Simulation summary

r²SCAN gives LuLaS3 (Pnma) a ΔEf of -2.44 eV/atom.
r²SCAN predicts that gamma-manganese dioxide (C2/m) has a ΔEf of -2.00 eV/atom. In the lab, MnO2 (pyrolusite, P42/mnm) shows a formation enthalpy of -520.03 kJ/mol (298 K).